DFT results

Q: What does DFT-LDA give for NbV2B3 in I4/mmm?
A: The energy of formation is -0.4 eV/atom.

Task: estimate the DFT-LDA result for a 2D sheet of Sn2GeTe4Se2 (remark: doubtful: it includes the strain energy of another functional's geometry).
Answer: energy of formation 0.0 eV/atom

Q: What does GGA-PBE give for Cd4Ca4As3PCl4 in P-6m2?
A: The energy of formation is -1.1 eV/atom.

Q: What does revPBE give for TlPbBr3 in Pnma (remark: doubtful: it includes the strain energy of another functional's geometry)?
A: The energy of formation is -0.9 eV/atom.

Task: estimate the GGA-PBE result for HfZr2NbTi4Si8 in Pmm2.
Answer: energy of formation -0.5 eV/atom

Q: What does SevenNet-0 (machine-learned potential) give for Sn3GeF8 in C2?
A: The energy of formation is -2.2 eV/atom.

Task: estimate the PET-OMAD-S (machine-learned potential) result for Pd3PtSiGe3 in Imm2.
Answer: energy of formation -0.5 eV/atom

Q: What does r²SCAN give for Sc4InN5 in R-3m?
A: The energy of formation is -1.7 eV/atom.

Q: What does WC give for hafnium monosilicide in P6_3/mmc (remark: doubtful: it includes the strain energy of another functional's geometry)?
A: The energy of formation is -0.5 eV/atom.
Measurements on HfSi (Pnma) find a formation enthalpy of -142 kJ/mol (298 K).

Q: What does r²SCAN give for vacancy-ordered double perovskite rubidium hexachlorotitanate in Fm-3m?
A: The energy of formation is -2.1 eV/atom.
In experiments on it, the formation enthalpy is -1767 kJ/mol, or -2.035 eV/atom.

Task: estimate the PET-OMat-S+D3(BJ) (machine-learned potential) result for tetragonal silicon disulfide.
Answer: energy of formation -0.8 eV/atom
In the lab, SiS2 (Ibam) shows a formation enthalpy of -250.6 kJ/mol (298 K).

Q: What does DFT-LDA give for PbGeO3 in Cm?
A: The energy of formation is -1.5 eV/atom.

Q: What does DFT-LDA give for SnGe4STe4 in R3m?
A: The energy of formation is -0.1 eV/atom.

Task: estimate the DFT-LDA result for Ga2S2Se in Imm2 (remark: doubtful: it includes the strain energy of another functional's geometry).
Answer: energy of formation -0.7 eV/atom

Q: What does r²SCAN give for AgRu in P-6m2 (remark: doubtful: it includes the strain energy of another functional's geometry)?
A: The energy of formation is 0.6 eV/atom.

Task: estimate the MACE-MPA-0 (machine-learned potential) result for delta-tungsten mononitride in P-6m2.
Answer: energy of formation -0.3 eV/atom
Experiment gives it a formation enthalpy of -24.5 kJ/mol (δ, WC-type, 298 K).